{"formula": "Nb6Mg3O9F2", "sg": "No. 164", "xc": "HSE06 with spin-orbit coupling", "spin–orbit lowering of the HSE06 gap Eg [eV]": 0.00}